{"formula": "NiCuAl", "sg": "P3m1, no. 156", "xc": "MACE-MPA-0 (machine-learned potential)", "remark": "without LO-TO splitting", "highest zone-center phonon [cm⁻¹]": 310}